Ag_3 cluster adsorbed on Rh(111), unreacted on the surface | r2SCAN+rVV10 (remark: this method missed its lab check; the slab's magnetism may be an artefact) | heaped or upright minus flat-lying energy difference 1.35 eV
4-atom bismuth nucleus on the surface of monolayer MoSe₂, unreacted on the surface | HSE06+D3(BJ)//r2SCAN+rVV10 (remark: the same calculation in r2SCAN+rVV10 missed its lab check; the flat form isn't level) | heaped or upright minus flat-lying energy difference -1.51 eV
cluster of 2 magnesium atoms on a silanized, (101)-oriented α-cristobalite SiO₂ substrate with 2.4 trimethylsilyloxy and 2.4 OH groups per square nanometre, unreacted on the surface | HSE06+D3(BJ)//r2SCAN+rVV10 (remark: the same calculation in r2SCAN+rVV10 missed its lab check; an atom lies within the surface) | heaped or upright minus flat-lying energy difference -0.18 eV
Ru4 cluster on a (0001)-oriented α-Al₂O₃ substrate fluorinated to a surface density of 15.3 bridging F/nm², unreacted on the surface | r2SCAN+rVV10 (remark: this method missed its lab check; its magnetic state differs between methods) | heaped or upright minus flat-lying energy difference -0.15 eV
a 6-atom Ta cluster on bare rutile TiO2(110), unreacted with the surface | HSE06+D3(BJ)//r2SCAN+rVV10 (remark: the same calculation in r2SCAN+rVV10 missed its lab check; rests on an intact structure that is metastable against reacting with the surface; the program warned about an electronic state; depends on the slab's thickness) | heaped or upright minus flat-lying energy difference -2.22 eV
4-atom Nb cluster on TiN(111) terminated by a complete O layer at the positions of the next N layer, unreacted on the surface | PBEsol (remark: the same calculation in r2SCAN+rVV10 missed its lab check; rests on an intact structure that is metastable against reacting with the surface; an idealized termination; the flat form isn't level) | heaped or upright minus flat-lying energy difference -1.14 eV
Ni6 adsorbed on single-layer 1T-PtSe₂, unreacted on the surface | r2SCAN+rVV10 (remark: this method missed its lab check; a larger cell may hold a lower, longer shape; rests on an intact structure that is metastable against reacting with the surface; the flat form isn't level) | heaped or upright minus flat-lying energy difference -0.48 eV
Mg_4 cluster on the hydroxylated (-111) surface of monoclinic HfO₂ with 2.3 nm⁻² terminal OH and 2.3 nm⁻² bridging OH, unreacted on the surface | PBEsol (remark: the same calculation in r2SCAN+rVV10 missed its lab check; may include a change of the surface itself) | heaped or upright minus flat-lying energy difference 0.31 eV
Zn_5 on Si(111) terminated with 1 ML CH₃, counted as one CH₃ per top Si atom, unreacted on the surface | rev-vdW-DF2 (remark: the same calculation in r2SCAN+rVV10 missed its lab check) | heaped or upright minus flat-lying energy difference -0.27 eV
cluster of 6 W atoms on the bare RuAl(110) surface, unreacted on the surface | r2SCAN+rVV10 (remark: this method missed its lab check; the program warned about an electronic state; the slab's magnetism may be an artefact) | heaped or upright minus flat-lying energy difference 0.16 eV
2-atom In cluster on β-Si₃N₄(10-10) with 4.5 NH₂ and 4.5 NH per nm², unreacted on the surface | rev-vdW-DF2 (remark: the same calculation in r2SCAN+rVV10 missed its lab check; may include a change of the surface itself) | heaped or upright minus flat-lying energy difference 0.23 eV
3-atom rhenium cluster supported on the bare (10-10) surface of wurtzite ZnO, unreacted on the surface | r2SCAN+rVV10 (remark: this method missed its lab check; rests on an intact structure that is metastable against reacting with the surface; the flat form may be barely stable, or a saddle) | heaped or upright minus flat-lying energy difference 0.19 eV
a 6-atom In cluster on monolayer 1T-SnS2, unreacted with the surface | r2SCAN+rVV10 (remark: this method missed its lab check; a larger cell may hold a lower, longer shape; rests on an intact structure that is metastable against reacting with the surface) | heaped or upright minus flat-lying energy difference 0.51 eV
a 6-atom Sn cluster on bare ZrN(100), unreacted with the surface | r2SCAN+rVV10 (remark: this method missed its lab check; the flat form isn't level) | heaped or upright minus flat-lying energy difference 0.31 eV
cluster of 4 Mg atoms on the bare GaAs(110) surface, unreacted on the surface | PBEsol (remark: the same calculation in r2SCAN+rVV10 missed its lab check; a larger cell may hold a lower, longer shape; the heaped form may be barely stable, or a saddle; the flat form isn't level) | heaped or upright minus flat-lying energy difference 1.35 eV